According to r2SCAN, Mg2AgAu4Sn (R-3m, no. 166) has a L* of 91, an a* value of -1, a yellowness (b*) of 0.00 and a C*ab of 1.
At the r²SCAN+rVV10 level, C6H6N2S (P21/c, no. 14) shows a C 2p orbital occupancy per atom of 2.7, a band center ε_2p − E_VBM of occupied C states of -5.38 eV, a H 1s orbital occupancy per atom of 0.6, a band center ε_1s − E_VBM of occupied H states of -6.66 eV, a N 2p orbital occupancy per atom of 3.8 and a band center ε_2p − E_VBM of occupied N states of -5.07 eV.
At the r²SCAN+rVV10 level, CsTeSe3 (P21/c, no. 14) shows a Cs 5p orbital occupancy per atom of 6.0, a band center ε_5p − E_VBM of occupied Cs states of -8.71 eV, a Te 5s orbital occupancy per atom of 1.9, a band center ε_5s − E_VBM of occupied Te states of -11.15 eV, a Te 5p orbital occupancy per atom of 3.8 and a band center ε_5p − E_VBM of occupied Te states of -3.23 eV.
According to r²SCAN+rVV10, La2Y2CSb2 (I4/mmm) has a magnetic moment per atom of 0.11 μB per atom.
According to r2SCAN, Cr5Al (Cmmm, no. 65) has a heat of formation of -0.08 eV/atom.
At the r2SCAN level, Pt3In2Bi (Cmcm, no. 63) shows an atomic volume of 21.1 Å³/atom.
At the r²SCAN+U level, TiGeMoO6 (P-31c, no. 163) shows a CBM effective mass of 3.40 mₑ.
At the r2SCAN level, SrY2Ag3 (P4/mmm, no. 123) shows a reflectance at a wavelength of 450 nm of 36 %, a reflectance at a wavelength of 550 nm of 35 %, a reflectance at a wavelength of 633 nm of 50 % and a reflectance at a wavelength of 650 nm of 55 %.
According to r2SCAN, SrCa2Au2 (P4/mbm) has a magnitude of CQ(Ca) of 1.85 MHz and a maximum calcium nuclear quadrupole resonance (NQR) frequency of 0.390 MHz.
At the r2SCAN level, SrAuZnGe2 (I-4m2, no. 119) shows an atomic volume of 20.7 Å³/atom.
According to r²SCAN+rVV10 shifted to the HSE06 gap, NpSe2S (P21/m, no. 11) has a refractive index at 589 nm nearly normal to the ab plane of 3.09, a refractive index at 589 nm for light polarized along b of 3.36 and a principal refractive index at 589 nm (8° from a) of 3.52.
According to r²SCAN+U, CoNb2O6 (C2/m) has an energy separation to the next valence band of the same spin of 0.10 eV.
According to r²SCAN+U, Li2UF6 (P-31m, no. 162) has a VBM offset between the two spin channels of 3.67 eV and a spin splitting between the conduction band edges of 0.68 eV.
According to r2SCAN, NiRhZnSn (F-43m, no. 216) has a reflectance at a wavelength of 450 nm of 40 %, a reflectance at a wavelength of 550 nm of 42 %, a reflectance at a wavelength of 633 nm of 47 % and a reflectance at a wavelength of 650 nm of 48 %.
According to r2SCAN, Rb4MgCdPb2 (C2/m, no. 12) has a magnitude of CQ(Mg) of 18.0 MHz, a maximum magnesium nuclear quadrupole resonance (NQR) frequency of 5.36 MHz, an EFG Vzz (Cd) of -22.0 ×10²¹ V/m², an asymmetry parameter η of the Cd EFG tensor of 0.19, an EFG Vzz (Pb) of 15.7 ×10²¹ V/m² and an asymmetry parameter η of the Pb EFG tensor of 0.04.
At the r2SCAN level, CaPd2P2 (I4/mmm, no. 139) shows a Pd 4d orbital occupancy per atom of 9.3, an occupied Pd 4d band centre relative to EF of -3.66 eV, a P 3p orbital occupancy per atom of 3.9 and an occupied P 3p band centre relative to EF of -4.63 eV.
At the r2SCAN level, ErRu2P2 (I4/mmm, no. 139) shows an absorption cross section per unit volume of a small sphere in water from 400 to 700 nm of 16 μm²/μm³ and an absorption cross section per unit volume of a small sphere in water from 700 to 1350 nm of 5.8 μm²/μm³.
At the r²SCAN+rVV10 shifted to the HSE06 gap level, C11H11ClFeSi (Cc, no. 9) shows a principal refractive index at 589 nm (30° from a) of 1.75, a refractive index at 589 nm for light polarized along b of 1.78 and a refractive index (589 nm, 35° from c) of 1.82.
At the r2SCAN level, LaRhSi2 (P21/m, no. 11) shows a Si 3p orbital occupancy per atom of 2.7 and an occupied Si 3p band centre relative to EF of -3.62 eV.
According to r2SCAN, HfCu4Zn5 (P4/mmm) has an absorption cross section per unit volume of a small sphere in water from 400 to 700 nm of 26 μm²/μm³ and an absorption cross section per unit volume of a small sphere in water from 700 to 1350 nm of 1.8 μm²/μm³.
At the r2SCAN level, Nb2Ni2Rh (P4/mbm, no. 127) shows a magnitude of CQ(Ni) of 24.7 MHz, a maximum nickel nuclear quadrupole resonance (NQR) frequency of 12.7 MHz, an EFG Vzz (Rh) of 6.88 ×10²¹ V/m² and an asymmetry parameter η of the Rh EFG tensor of 0.00.
At the r²SCAN+U+rVV10 level, lindbergite (MnC2O4·2H2O) shows a shear modulus G of 14.6 GPa, an E-modulus of 38.1 GPa, a Poisson ratio of 0.30, a density of 2.45 g/cm³, a bulk modulus of elasticity of 20.0 GPa and a universal elastic anisotropy (AU) of 7.0.
According to r2SCAN, ScAu8Zn2 (C2/m, no. 12) has a L* of 85, an a* value of 1, a yellowness (b*) of 5 and a C*ab of 5.
According to r2SCAN, LaNi5Al7 (Imm2, no. 44) has a calculated band gap of 0.00 eV.
According to r²SCAN+rVV10, Tl3ScSb2Te6 (C2/m, no. 12) has a mean Bader effective charge QB of Tl of 0.45 e, a mean Bader effective charge QB of Sc of 1.68 e, a mean Bader effective charge QB of Sb of 0.68 e and a mean Bader effective charge QB of Te of -0.73 e.
At the r²SCAN+rVV10 level, Na2CuHgBr6 (P1) shows a calculated minimum vertical gap between the valence and conduction bands of 0.92 eV and a calculated energy gap including spin-orbit interaction of 0.84 eV.
At the r2SCAN level, CsCl-type PdBe shows a heat of formation of -0.58 eV/atom.
At the r²SCAN shifted to the HSE06 gap level, K3GdNb2O8 (P-3m1, no. 164) shows a static refractive index n(0) of 1.78, a high-frequency dielectric constant ε∞ of 3.18, a RI at 589 nm of 1.81, a long-wavelength Δn of 0.072, a birefringence value (Δn) at λ = 589 nm of 0.076 and an Abbe number Vd of 39.
At the r²SCAN + spin-orbit coupling level, Tl2Ag2ZrS4 (C2/m, no. 12) shows a spin-orbit-induced spin splitting in the valence band of 0.00 meV, an α (VB spin splitting) of 0.00 eV Å, a SOC-induced conduction-band spin splitting of 0.00 meV and a spin-splitting coefficient αCB of 0.00 eV Å.
At the r²SCAN+rVV10 level, TcC3O3Cl (I-43m) shows a shear modulus G of 8.1 GPa, an E-modulus of 20.5 GPa, a Poisson ratio of 0.27, a density of 2.79 g/cm³, a bulk modulus of elasticity of 14.6 GPa and a universal elastic anisotropy (AU) of 0.90.
At the r2SCAN level, NaPtF6 (R-3) shows an EFG Vzz (Na) of -0.21 ×10²¹ V/m², an asymmetry parameter η of the Na EFG tensor of 0.00, a magnitude of CQ(Na) of 0.527 MHz, a maximum sodium nuclear quadrupole resonance (NQR) frequency of 0.263 MHz, an EFG Vzz (F) of 21.9 ×10²¹ V/m² and an asymmetry parameter η of the F EFG tensor of 0.28.
According to r²SCAN+rVV10, CeSe2Br2 (P-1, no. 2) has an E_hull of 66 meV per atom, a cohesion energy of 4.03 eV/atom and a density of 4.85 g/cm³.